Computed values

Compound & Symmetry & System & Functional & Result \\
\hline
RbPbBr3 & Cmcm & Se on Br's site & r2SCAN+rVV10 & Huang-Rhys factor of the defect 71.7; RT width of the acceptor PL band 0.51 eV \\
KBiW2O8 (potassium bismuth tungstate) & C2/c, #15 & niobium incorporated on the tungsten sublattice (NbW) & the study of a defect (r2SCAN, along one configuration coordinate) & Huang-Rhys factor of the defect 18.5 \\